Simulation summary

clean (110) surface of tungsten, band of the umbrella of CH3 bonded to N (mixed with the antisymmetric deformation of CH3 bonded to Si and W; 2 modes per cell) at the reacting site after the step SiMe3(NMe2) → SiMe3* + NMe2*, slab model with a cell area of 1.1 nm²; DFT-PBEsol (remark: not checked against measurements; the product may have lower forms); IR intensity per cell with the field normal to the surface 1.9 km/mol
InGaZnO4 (space group P2/m), Mg on Zn's site next to N on O's site, with its cations ordered, on the O site with 2 Ga + 2 Zn neighbours at a mean 1.99 Å, net spin 1 μB at charge +2 and 0 μB at charge +1, in a metastable form at charge +1; DD-r2SCAN (remark: one charge is never the lowest (negative U); the pair isn't bound at some charges; such values missed their lab check); photon energy of vertical emission on electron capture at charge +2, if radiative 0.62 eV; vertical photoionisation energy for electron release from charge state +1 3.36 eV; vertical PL energy, valence band hole captured by the defect at q = +1 0.72 eV; vertical photoionisation energy for hole release from charge state +2 3.46 eV
subsurface interstitial C under the stepped Ru(10-15) surface, 1.0 C atoms/nm², most stable site up to 2.15 Å deep; rev-vdW-DF2 (remark: this method missed its lab check on pure metals); C absorption energy relative to CH$_4$(g) − 2 H$_2$(g) (negative if exothermic) 1.86 eV; ΔE vs. C(ads) 0.84 eV
reaction of Ta(CH$_3$O)$_5$ with HI to form Ta(CH$_3$O)$_4$I and CH$_3$OH in the gas phase; PBE0-D3(BJ)//ωB97X-D3(BJ) (remark: the same calculation in ωB97M-V missed its lab check on activation energies; a lower saddle may exist); enthalpy of activation at 298 K (singlet pathway, from separated reactants) -25.0 kJ mol⁻¹
indium zinc oxide (amorphous, 1 In per 3 Zn), O atom (neighbours Zn at 2.01 Å (which has 4 O), Zn at 2.02 Å (4 O), In at 2.17 Å (5 O), In at 2.36 Å (5 O); 2.58 Å from the defect) at an O vacancy (charge +2; the missing O was bonded to 2 In and 2 Zn; nearest metals In at 2.4 Å, In at 2.5 Å, Zn at 2.5 Å, Zn at 2.9 Å and Zn at 2.9 Å); DFT-r2SCAN (remark: such values missed their lab check; a learned potential made the glass; the sign means little, as η is near 1); electric quadrupole coupling constant C_Q of the O-17 nucleus -2.03 MHz; EFG asymmetry parameter η 0.91
SiHCl$_3$* dissociation into SiHCl$_2$* and Cl* on Si-terminated CoSi$_2$(111) with 5.4 preadsorbed Co atoms per nm², periodic surface cell of 1.12 square nanometres; rev-vdW-DF2 (remark: this method missed its lab check on clean surfaces' barriers; the program warned about an electronic state; DFT didn't follow the whole path); reverse barrier referenced to the products adsorbed separately 1.84 eV; apparent activation barrier, referenced to the gas-phase reactant -0.74 eV
a free-standing (100) film of 6 cation layers cut from body-centred tetragonal (P42/mnm) GaN, indexed on a 5.5 × 5.5 × 3.2 Å cell, 2×1 cell, with 4 H2O taken up on each face per 35 Å² cell; r2SCAN+rVV10 (remark: not checked against measurements); d_1,2 (cation layers numbered from the surface, mean of both surfaces) 2.734 Å; d_2,3 (cation layers numbered from the surface, mean of both surfaces) 2.713 Å; d_3,4 (cation layers numbered from the surface, mean of both surfaces) 2.723 Å
Pd(111) with a terrace Br coverage of 1.0 nm⁻², etch step *PdBr + *Br → PdBr2(g) (the Pd is an adatom, and takes Br from the terrace), in-plane supercell area: 1.05 nm2; transition-state theory on RPBE//r2SCAN+rVV10 (remark: not checked against measurements; a higher saddle may lie on the way; another form of the site takes a further ligand with no barrier; its electronic state is in doubt; the products lie above the transition state; the saddle may be that of another motion); log10[k(25 °C)/s⁻¹] for crossing the barrier 10.4; log10[k(250 °C)/s⁻¹] for crossing the barrier 11.2; log10[k(600 °C)/s⁻¹] for crossing the barrier 11.7